Compound  Symmetry  Case  Theory  Remark  Isotropic ⁶³Cu hyperfine coupling a [MHz]
wurtzite ZnO  P63mc  Cu on Zn's site next to N on O's site, charge -1, spin 1/2, about C3v symmetry, nucleus: Cu with 1 N at 1.87 Å and 3 O at 2.04 Å, part of the defect and with the most spin  DD-PBE0 on HSE06 geometries  transition-metal guests' couplings missed their lab check; much of the isotropic part may be the PAW potential's error; the orbital term is left out, and may be large  14.6
c-boron nitride  -  Cu incorporated on the B sublattice, charge 0, spin 1, about C2v symmetry, nucleus: Cu with 4 N at 1.79 to 1.82 Å, part of the defect and with the most spin  PBEsol on HSE06 geometries  transition-metal guests' couplings missed their lab check; much of the isotropic part may be the PAW potential's error; the orbital term is left out, and may be large  -81.5
monoclinic hafnium oxide  P2_1/c  Cu(i)–Y(Hf) center, charge +1, spin 1/2, about C1 symmetry, nucleus: Cu with 4 O at 1.90 to 1.92 Å and 2 Hf at 2.55 Å, part of the defect and with the most spin  r2SCAN on HSE06 geometries  transition-metal guests' couplings missed their lab check; much of the isotropic part may be the PAW potential's error; the orbital term is left out, and may be large  -355